1. Y(MeCp)3 adsorbed on hydroxylated α-Al2O3(0001), with 15.3 bridging OH per nm², coverage 0.73 per nm², intact: HSE06-D3//r2SCAN+rVV10 (remark: not checked against measurements) adsorption energy (negative if bound) -1.10 eV
2. SiCl4 adsorbate on the (101) surface of α-cristobalite SiO2 bearing 2.4 Me3SiO– and 2.4 OH groups per nm², coverage 0.61 per nm², intact: CCSD(T)-corrected RPA+rSE//r2SCAN+rVV10 (remark: not checked against measurements; distant slab atoms move, so it may depend on the cell's size; one of several forms of this termination) adsorption energy (negative if bound) -0.39 eV
3. C2H4 adsorbate on Si(110) with a complete Si–H termination layer, coverage 0.80 per nm², intact: ωB97M-V//r2SCAN+rVV10 (remark: not checked against measurements; at best metastable, as a reacted form is lower in r2SCAN+rVV10) adsorption energy (negative if bound) -0.19 eV
4. N2H4 adsorbed on Mo(110), with half a layer of O in threefold hollows (2×1), coverage 0.89 per nm², intact: vdW-DF2 (remark: not checked against measurements) adsorption energy (negative if bound) -1.18 eV
5. HNMe2 adsorbed on bare monoclinic HfO2(001), coverage 0.95 per nm², intact: r2SCAN+rVV10 (remark: the surface is metastable, as it has a lower form) adsorption energy (negative if bound) -1.74 eV
6. Al(CH3)3/Ru(10-15) adsorption system: RPBE//rev-vdW-DF2 (remark: the same calculation in rev-vdW-DF2 missed its lab check; some starts fell apart, so it may be short-lived) adsorption energy (negative if bound) -1.54 eV, formation energy (against Al(s), CH4(g) and H2(g)) 0.57 eV
7. clean NiSi(010) with adsorbed WCl5, face indexed in Pnma with b the shortest axis, coverage 0.89 per nm², intact: rev-vdW-DF2 (remark: not checked against measurements; may include a relaxation of the slab itself; the thin slab distorts; the surface is metastable, as it has a lower form; at best metastable, as a reacted form is lower in r2SCAN+rVV10) adsorption energy (negative if bound) -3.13 eV